First-principles data

NiPt₈Ru₂ [C2/m, #12] was studied in r²SCAN, where its product of resistivity and electron mean free path along the least favourable axis equals 11.2 ×10⁻¹⁶ Ω m² and its spin polarization of the current equals -6 %.
Within r²SCAN, GaNi₅Rh₆ [Immm, #71] is found to have a theoretical bandgap of 0.00 eV.
Pt₅RhZn₆ [P2/m, #10] was studied in r²SCAN, where its product of resistivity and electron mean free path along the least favourable axis equals 14.6 ×10⁻¹⁶ Ω m².
Within r²SCAN+rVV10, Ba₆Bi₃Sb [P2₁/c, #14] is found to have a minimum Ba–Sb interatomic distance of 3.36 Å and a minimum Ba–Bi interatomic distance of 3.40 Å.
Within r²SCAN, Ga₂Ir₅La₂ [R3̄m, #166] is found to have a single-crystal elastic constant C11 of 300 GPa, a single-crystal elastic constant C12 of 116 GPa, a single-crystal elastic constant C13 of 130 GPa, a single-crystal elastic constant C33 of 310 GPa, a single-crystal elastic constant C44 of 67.6 GPa and a single-crystal elastic constant C14 of 8.8 GPa.
Within r²SCAN, Bi₂F₈Rb [C2/m, #12] is found to have an abs(CQ) for Bi of 84.2 MHz and a Bi NQR frequency ν_NQR (highest line) of 13.7 MHz.
Ge₂Pd₇Te [I4/mmm, #139] was studied in r²SCAN, where its electron occupation of the 4d subshell per palladium atom equals 9.3, its normalized first moment of the occupied Pd 4d projected density of states about EF equals -3.17 eV, its electron occupation of the 4s subshell per germanium atom equals 1.4, its normalized first moment of the occupied Ge 4s projected density of states about EF equals -9.67 eV, its electron occupation of the 4p subshell per germanium atom equals 2.7 and its normalized first moment of the occupied Ge 4p projected density of states about EF equals -4.40 eV.
AgAuBaSe₂ [Cmme, #67] was studied in r²SCAN+rVV10, where its single-crystal elastic constant C11 equals 74.3 GPa, its single-crystal elastic constant C12 equals 30.3 GPa, its single-crystal elastic constant C13 equals 35.0 GPa, its single-crystal elastic constant C22 equals 105 GPa, its single-crystal elastic constant C23 equals 57.2 GPa and its single-crystal elastic constant C33 equals 77.3 GPa.